DFT results

Q: What does PBEsol on HSE06 geometries give for a Si dangling bond (backed by three Si, a model of the Pb1 centre) with added O (charge +1; 0.8 Å into the Si from the interface; nearest its centre are O at 0.8 Å, Si at 0.8 Å and Si at 2.3 Å) in a stack of SiO2 film on the Si(001) substrate (remark: atoms' shifts narrowly missed their lab check; one small model of the interface; the defect has rebonded away from its first site)?
A: The initial-state Si 2p XPS shift produced by the defect at a single atomic site 3.6 Å from its center is 0.70 eV, the initial-state contribution to the defect-induced O 1s binding-energy shift ΔEB of an individual atom 3.6 Å from the defect center (algebraically 3rd highest of 3 distinct shifts at that distance) is 0.36 eV, the change in O 1s binding energy on introducing the defect (initial-state model, single-atom value, 2nd highest among 3 kinds of site 3.6 Å from the defect centre) is 0.49 eV, the defect-induced O 1s BE shift without final-state effects (one atom 3.6 Å from the defect center, maximum signed value of the 3 site types there) is 0.68 eV, the initial-state O 1s XPS shift produced by the defect at a single atomic site 3.7 Å from its center is 0.58 eV and the initial-state O 1s XPS shift produced by the defect at a single atomic site 3.9 Å from its center is 0.64 eV.